Crystal, Space group, Functional, Result
Ti2CuIn, I4/mmm, GGA-PBEsol, volume 16.0 Å³ per atom
antifluorite K2S, -, HSE06@PBE, theoretical smallest direct gap 3.612 eV